Within r²SCAN+rVV10, C2H3Cd2N3O5S in C2/c, monoclinic is found to have an electron mass (at 20° from the normal to the ab plane) of 0.56 m_e, an electron mass (along b) of 0.61 m_e and an electron mass (at 20° from a) of 0.63 m_e.
Within r²SCAN+rVV10, RbCaAlS3 in Cmcm, orthorhombic is found to have an electron mass (along a) of 0.23 m_e, an electron mass (along c) of 0.80 m_e and an electron mass (along b) of 2.3 m_e.
KSbSeS in P-1, triclinic was studied in r²SCAN+rVV10, where its electron mass (at 7° from a) equals 0.15 m_e, its electron mass (at 18° from b) equals 1.3 m_e and its electron mass (at 19° from the normal to the ab plane) equals 5.2 m_e.
Within r²SCAN+rVV10, LiBrO3 in P2_1, monoclinic is found to have an electron mass (along b) of 3.3 m_e, an electron mass (at 13° from [101]) of 7.7 m_e and an electron mass (at 13° from [10−1]) of 8.3 m_e.
Within r²SCAN+rVV10, Ba2UAs3 in C2/m, monoclinic is found to have an electron mass (at 8° from the normal to the ab plane) of 3.0 m_e, an electron mass (along b) of 4.1 m_e and an electron mass (at 8° from a) of 4.7 m_e.
Within r2SCAN, Li2PmSmSe4 in P2/m is found to have an electron mass (at 6° from c) of 0.42 m_e, an electron mass (along b) of 0.43 m_e and an electron mass (at 6° from the normal to the bc plane) of 0.52 m_e.
Within r²SCAN+U, BaZnCrF7 in P2_1/c, monoclinic is found to have an electron mass (at 2° from a) of 6.7 m_e and an electron mass (along b) of 26 m_e.
Within r²SCAN+rVV10, TbBiBr6 in C2, monoclinic is found to have an electron mass (along [101]) of 0.99 m_e, an electron mass (along b) of 3.3 m_e and an electron mass (at 3° from [10−1]) of 4.8 m_e.
Within r2SCAN, Na2Tl2PtO6 in C2/m is found to have an electron mass (at 13° from the normal to the ab plane) of 0.53 m_e, an electron mass (at 13° from a) of 0.58 m_e and an electron mass (along b) of 0.61 m_e.
BeB2C2 in Pmmn, orthorhombic was studied in r2SCAN, where its electron mass (along c) equals 0.15 m_e, its electron mass (along a) equals 0.16 m_e and its electron mass (along b) equals 0.56 m_e.
TlLa2ScO6 in P2_1/c, monoclinic was studied in r2SCAN, where its electron mass (along b) equals 0.85 m_e, its electron mass (at 7° from c) equals 0.95 m_e and its electron mass (at 7° from the normal to the bc plane) equals 1.3 m_e.
ScSiTe3 in P-31m, trigonal was studied in r²SCAN+rVV10, where its electron mass (in the ab plane) equals 0.46 m_e and its electron mass (along c) equals 5.7 m_e.